DFT results

[r2SCAN] NbGd3O4S3 (space group Pna21): Gd 5d electron count per atom (filled states) = 1.5, normalized first moment of the occupied Gd 5d projected density of states about the VBM = -3.42 eV, Gd 4f electron count per atom (filled states) = 7.1, normalized first moment of the occupied Gd 4f projected density of states about the VBM = -3.67 eV, Nb 4d electron count per atom (filled states) = 2.8, normalized first moment of the occupied Nb 4d projected density of states about the VBM = -4.41 eV
[r2SCAN] Al3Zr3C5 (space group P63/mmc): Zr 4d electron count per atom (filled states) = 2.8, Al 3p electron count per atom (filled states) = 1.5, C 2p electron count per atom (filled states) = 3.6, occupied C 2p band center relative to the Fermi level = -3.52 eV
[r2SCAN] W2TlNaO8 (space group P2/c): Tl 6s electron count per atom (filled states) = 0.7, normalized first moment of the occupied Tl 6s projected density of states about the VBM = -5.30 eV, Tl 6p electron count per atom (filled states) = 0.7, normalized first moment of the occupied Tl 6p projected density of states about the VBM = -3.35 eV, W 5d electron count per atom (filled states) = 3.1, normalized first moment of the occupied W 5d projected density of states about the VBM = -3.80 eV
[r2SCAN] PtRh6Ni2La3 (space group R-3m): Rh 4d electron count per atom (filled states) = 8.3, occupied Rh 4d band center relative to the Fermi level = -2.46 eV, Pt 5d electron count per atom (filled states) = 8.9, occupied Pt 5d band center relative to the Fermi level = -3.45 eV